Crystal; System; Theory; Remark; ¹³C isotropic hyperfine parameter a_iso [MHz]; Anisotropic ¹³C HFC A_aniso (A∥ = A_iso + 2A_aniso) [MHz]; Voronoi spin population of the atom [electrons]; Site-projected net spin of s character (PAW sphere) [electrons]
3C-SiC; F on the C site, 3C polytype, charge +2, spin 1/2, about C3v symmetry, nucleus: C with 4 Si at 1.87 to 1.89 Å, 3.57 Å from the atom with the most spin, mean of 3 alike; HSE06 hybrid DFT; probably depends on the cell's size; 11.9; 0.07; 0.002; 0.002